DFT-r2SCAN predicts that FeNi4Ir2 (space group C2/m) has a stiffness coefficient c11 of 370 GPa, a stiffness coefficient c12 of 199 GPa, a stiffness coefficient c13 of 140 GPa, a stiffness coefficient c22 of 326 GPa, a stiffness coefficient c23 of 191 GPa and a stiffness coefficient c33 of 371 GPa.
DFT-r2SCAN predicts that LaAgOS (space group P4/nmm) has a stiffness coefficient c11 of 158 GPa, a stiffness coefficient c12 of 54.8 GPa, a stiffness coefficient c13 of 53.7 GPa, a stiffness coefficient c33 of 96.2 GPa, a stiffness coefficient c44 of 31.9 GPa and a stiffness coefficient c66 of 49.2 GPa.
DFT-r2SCAN gives Y2MgPt2 (space group P4/mbm, No. 127) a stiffness coefficient c11 of 120 GPa, a stiffness coefficient c12 of 80.6 GPa, a stiffness coefficient c13 of 84.6 GPa, a stiffness coefficient c33 of 134 GPa, a stiffness coefficient c44 of 39.4 GPa and a stiffness coefficient c66 of 42.7 GPa.
DFT-r2SCAN gives YAg5Zn2 (space group Immm) a stiffness coefficient c44 of 18.3 GPa, a stiffness coefficient c55 of 50.6 GPa and a stiffness coefficient c66 of 32.9 GPa.
DFT-r2SCAN predicts that VCr2Ir5 (space group Immm) has a stiffness coefficient c11 of 592 GPa, a stiffness coefficient c12 of 82.6 GPa, a stiffness coefficient c13 of 200 GPa, a stiffness coefficient c22 of 558 GPa, a stiffness coefficient c23 of 208 GPa and a stiffness coefficient c33 of 471 GPa.
DFT-r2SCAN predicts that Sr2TiSnO6 (space group Fm-3m) has a stiffness coefficient c11 of 330 GPa, a stiffness coefficient c12 of 101 GPa and a stiffness coefficient c44 of 103 GPa.
DFT-r2SCAN gives Sr2YAg5S6 (space group C2/m, No. 12) a stiffness coefficient c46 of 4.0 GPa.
DFT-r2SCAN gives La2ZrIr4Ga3 (space group P-4m2, No. 115) a stiffness coefficient c11 of 190 GPa, a stiffness coefficient c12 of 102 GPa, a stiffness coefficient c13 of 110 GPa, a stiffness coefficient c33 of 203 GPa, a stiffness coefficient c44 of 24.8 GPa and a stiffness coefficient c66 of 57.6 GPa.
DFT-r2SCAN gives ScAg8Zn2 (space group C2/m) a stiffness coefficient c44 of 47.4 GPa, a stiffness coefficient c55 of 16.4 GPa, a stiffness coefficient c66 of 54.4 GPa, a stiffness coefficient c15 of -12.5 GPa, a stiffness coefficient c25 of 5.4 GPa and a stiffness coefficient c35 of 5.8 GPa.
DFT-r2SCAN gives Rh2AuAl3 (space group P4/mmm, No. 123) a stiffness coefficient c11 of 291 GPa, a stiffness coefficient c12 of 132 GPa, a stiffness coefficient c13 of 149 GPa, a stiffness coefficient c33 of 221 GPa, a stiffness coefficient c44 of 83.4 GPa and a stiffness coefficient c66 of 91.1 GPa.
DFT-r2SCAN gives YAg6Al6 (space group Immm, No. 71) a stiffness coefficient c44 of 35.3 GPa, a stiffness coefficient c55 of 49.2 GPa and a stiffness coefficient c66 of 44.0 GPa.
r2SCAN+rVV10 gives La6Si2Te3S (space group C2/m) a stiffness coefficient c11 of 142 GPa, a stiffness coefficient c12 of 20.6 GPa, a stiffness coefficient c13 of 26.5 GPa, a stiffness coefficient c22 of 107 GPa, a stiffness coefficient c23 of 59.5 GPa and a stiffness coefficient c33 of 100 GPa.